{"compound": "bare Si(100), with buckled dimers (p(2×2))", "system": "reaction Ti(NMe2)4 → Ti(NMe2)3* + NMe2* (dissociative adsorption), 1.18 nm² cell", "method": "RPBE//r2SCAN+rVV10", "remark": "r2SCAN+rVV10 missed its lab check on barriers; a lower path may exist; crowded by its periodic images", "Ea from the adsorbed state [eV]": 0.21, "ΔE‡ measured from the infinitely separated reactants [eV]": -0.55, "reverse activation energy [eV]": 0.47}